Computed values

Pt<sub>4</sub>Ag<sub>5</sub> (space group I4/mmm), neutral Pt antisite on the Ag site (Pt<sub>Ag</sub>) (next to 6 Ag and 6 Pt), supercell size: 27 atoms by r²SCAN-L → density of states within about 0.4 eV of the Fermi energy 0.729 states/eV per atom
Ta<sub>2</sub>AlC MAX phase by TM → density of states within about 0.4 eV of the Fermi energy 0.317 states/eV per atom
Ta<sub>4</sub>WSe<sub>10</sub>, Bi substitutional on Ta (Bi<sub>Ta</sub>) (site 4 of 4) in a sheet, substituted fraction x = 1/8 by WC → density of states within about 0.4 eV of the Fermi energy 0.459 states/eV per atom
LaAgIn<sub>5</sub> (space group P4/mmm) by r²SCAN+SOC → density of states within about 0.4 eV of the Fermi energy 0.421 states/eV per atom